First-principles data

According to SevenNet-0 (machine-learned potential), HfPd4In3 [I4/mmm] (remark: doubtful: it relaxed to a cell whose proportions differ from the given one's by over 8%) has a bulk modulus K of 129 GPa. According to MACE-MPA-0 (machine-learned potential), a neutral Pd monovacancy (V<sub>Pd</sub>) (11-fold site) in hexagonal Pd<sub>5</sub>AuIn<sub>3</sub> [P6<sub>3</sub>/mcm] (36-atom cell, chemical potentials of the pure elements) has a ΔE<sub>f</sub> of 0.55 eV. According to SevenNet-l3i5 (machine-learned potential), an antifluorite Mg<sub>2</sub>Si(111) slab (3.7 Å thick film) has a surface formation energy of 0.61 J/m². According to PBEsol, InGa5PAs5 [P2] has a calculated largest energy gap near the Fermi level of 0.392 eV and a calculated highest occupied to lowest unoccupied eigenvalue gap of 0.392 eV. At the PBEsol+DMFT level, an orthorhombic NiMoO<sub>4</sub>(110) slab [Cmcm] (9.4 Å thick film) shows a largest paramagnetic-state d-shell local moment at long times of 1.797 Bohr magnetons and a largest instantaneous d-shell magnetic moment of 1.859 Bohr magnetons. At the PBEsol level, Y incorporated on the La sublattice (Y<sub>La</sub>) in orthorhombic LaGa<sub>2</sub> [Cmmm] (25% Y doping, -2.4% biaxial strain in the (11-20) plane) shows a unit-cell edge length a of 4.267 Å, a length of lattice vector b of 7.262 Å, a c-axis lattice parameter of 4.263 Å, an avg. dopant–NN distance (12 neighbors) of 3.232 Å and a ΔV<sub>atom</sub>/V<sub>atom</sub> of -1.192 %. According to HSE06, Co substituting for Si (site 3 of 6) in GeSi3C [R3m] (1 in 18) has an electronic DOS in a window of about ±0.4 eV centered on the Fermi energy of 0.113 states/eV per atom. At the r²SCAN level, a tetragonal NbNiSi(100) slab [P4/nmm] (5.3 Å thick film) shows an electronic DOS in a window of about ±0.2 eV centered on the Fermi energy of 0.857 states/eV per atom. According to r²SCAN, Ta2Nb3Mo [Amm2] has an average volume per atom of 17.6 Å³/atom. At the r²SCAN+rVV10 level, the (100) surface of Zr2Co2Cu [P4/mbm] (13.2 Å film) shows a calculated energy gap of 0.00 eV. At the r²SCAN level, a neutral V vacancy (site 1 of 2) in V2CGe [R3m] (28-atom cell) shows an electronic DOS in a window of about ±0.4 eV centered on the Fermi energy of 0.559 states/eV per atom. According to r²SCAN+SOC, Pt incorporated on the Ni sublattice (Pt<sub>Ni</sub>) in tetragonal YbNi<sub>2</sub>Si<sub>2</sub> [I4/mmm] (site fraction 1/10) has an electronic DOS in a window of about ±0.4 eV centered on the Fermi energy of 2.259 states/eV per atom. At the PBEsol level, a tetragonal TiRu<sub>2</sub>Pt<sub>2</sub>Al<sub>3</sub>(110) slab [P4mm] (4.4 Å thick film) shows an E<sub>vac</sub> − E<sub>F</sub> of 4.77 eV. According to optB86b-vdW, Re incorporated on the Mn sublattice (Re<sub>Mn</sub>) in tetragonal MnAu<sub>2</sub>Al [P4/mmm] (site fraction 1/8) (remark: not the ground state) has an electronic DOS in a window of about ±0.4 eV centered on the Fermi energy of 0.581 states/eV per atom, an electron spin polarization in an energy window around E<sub>F</sub> of -36.77 %, a net magnetic moment of the simulation cell (spin only) of 25.06 Bohr magnetons and a largest local spin magnetic moment μ<sub>spin</sub> of 3.674 Bohr magnetons. According to PBEsol, a rhombohedral Sc<sub>2</sub>Pd<sub>4</sub>ZnIn(10-10) slab [R-3m] (5.2 Å thick film) has an electronic DOS in a window of about ±0.2 eV centered on the Fermi energy of 0.489 states/eV per atom. At the PET-MAD-S 1.6 (machine-learned potential) level, hexagonal ScPd<sub>2</sub>Zn<sub>3</sub> [P6/mmm] shows an E<sub>f</sub> of -0.60 eV atom⁻¹. At the HSE06 level, a monoclinic NbW<sub>4</sub>Mo(100) slab [C2/m] (11.7 Å thick film) shows an electronic DOS in a window of about ±0.2 eV centered on the Fermi energy of 0.468 states/eV per atom. According to PBEsol+SOC, BeOsSi [I4mm] (remark: doubtful: it includes the strain energy of another functional's geometry) has an E<sub>f</sub> of -0.52 eV atom⁻¹. At the LDA level, a neutral Sb monovacancy (V<sub>Sb</sub>) in monoclinic TiSbTe [C2/m] (30-atom cell, chemical potentials of the pure elements) (remark: doubtful: it includes the strain energy of another functional's geometry) shows a ΔE<sub>f</sub> of 1.34 eV. At the PBEsol level, a nanosheet of Hf<sub>2</sub>TaSSe<sub>5</sub> (remark: doubtful) shows an E<sub>vac</sub> − E<sub>F</sub> of 4.93 eV. According to mBEEF, Sr incorporated on the La sublattice (Sr<sub>La</sub>) (site 1 of 2) in tetragonal CaLa<sub>5</sub>S<sub>8</sub> [I-4] (site fraction 1/10) (remark: doubtful: it includes the strain energy of another functional's geometry) has a substitution energy E<sub>sub</sub> of -0.39 eV. At the LDA level, a neutral Hg-on-Te antisite (site 3 of 3) in Hg7STe6 [I-4m2] (28-atom cell) (remark: doubtful) shows a net magnetic moment of the simulation cell (spin only) of 0.000 Bohr magnetons. At the HSE06 level, Sn2GeSe4 [C2/m] shows an electronic DOS in a window of about ±0.4 eV centered on the Fermi energy of 0.305 states/eV per atom. At the PBEsol level, perovskite YGaO<sub>3</sub> shows a hole effective mass (harmonic mean over directions) of 1.140 m_e, a Hill shear modulus of 87.51 GPa, a Young's modulus (Voigt–Reuss–Hill average) of 228.0 GPa, a Hill-averaged Poisson ratio of 0.303 and a polycrystalline longitudinal elastic wave velocity v<sub>l</sub> of 7.018 km/s.